{"compound": "O vacancy near the interface of orthorhombic Hf0.5Zr0.5O2(100) on amorphous Al2O3", "system": "1.0 Å from interface 2 in a-Al2O3, coordinated by 2 Al and 1 Zr", "method": "HISS", "remark": "one site in one model; a lower structure may be missing; the same calculation in HSE06 missed its lab check", "E(+2/+1) − Ev, orthorhombic Hf0.5Zr0.5O2 [eV]": 4.02}
{"compound": "O vacancy with 2 N in place of 2 O beside it near the interface of orthorhombic Hf0.5Zr0.5O2(100) on amorphous SiO2", "system": "in o-Hf0.5Zr0.5O2, 0.3 Å away from interface 1", "method": "HSE06", "remark": "one site in one model; a metastable level; the defect moves or rebonds away from this site; a nearby site is lower; a lower state of another sort isn't counted; includes a wider rearrangement of the stack; this method missed its lab check", "E(+5/+4) − Ev, orthorhombic Hf0.5Zr0.5O2 [eV]": 2.55}